Calculations on rocksalt MgO with 1 B_Mg and 1 N_O per 16 f.u. (lowest arrangement found, stress-free, space group Cm) with r2SCAN+rVV10 (remark: not checked against measurements) yield an effective coordination number of B of 3, a largest displacement of B from its ideal site of 1.01 Å, a largest displacement of O from its ideal site of 0.30 Å and a largest displacement of N from its ideal site of 0.22 Å.